According to r2SCAN on HSE06 geometries, the Cd_Ga–Li_i center in α-GaN (charge +1, spin 1/2, about Cs symmetry, nucleus: Ga with 4 N at 1.94 to 1.95 Å, 1.95 Å from the atom with the most spin) has a C_Q(⁶⁹Ga) of 6.89 MHz and an integrated spin magnetization in the atom's Voronoi volume of -0.003 electrons.